DFT results

Calculations on neutral Mo on the Si site (Mo_Si) in MoGeSi (I4mm, #107) (27-atom supercell, referenced to the pure elements) with DFT (PBE) yield a defect formation energy of 3.11 eV.